We ran LC-ωPBE on O (P41212) (at 4 GPa) (remark: doubtful: the step to a band edge, which was taken from another method's bands, may not hold here) and found that its theoretical E_gap is 8.88 eV.
We ran PBEsol+D3 on tetragonal CuAlTe2 (I-42d, No. 122) (uniaxially strained by -2.25% along [001], zero transverse strain) and found that its effective mass of electrons is 0.11 mₑ.
We ran HSE06 on Ta5Pd (C2/m) and found that its volume is 17.5 Å^3/atom.
We ran PBEsol on orthorhombic NbSn2 (Fddd, No. 70) (constrained to the WSn2 lattice) and found that its incompressibility is 147 GPa.
We ran LAK on tetragonal HfPt2 (I4/mmm, No. 139) and found that its E_form is -1.17 eV per atom.
We ran PBEsol on monoclinic C (C2/m, No. 12) (uniaxial strain ∥ [100]: +1%) and found that its m_h* (harmonic average over directions) is 0.534 mₑ, its strain energy per atom is 2.059 meV atom⁻¹ and its uniaxial stress (tension positive) is 11.12 GPa. Experimentally, unstrained C (diamond, Fd-3m) has a hole mass of 0.75 m_e (300 K, density-of-states).
We ran r²SCAN+rVV10 on orthorhombic CdAl2O4 (Imma, No. 74) and found that its m_h* (harmonic average over directions) is 1.133 mₑ.
We ran RPA@r²SCAN on TaWIrNi5 (Amm2) and found that its E_form is -0.22 eV per atom.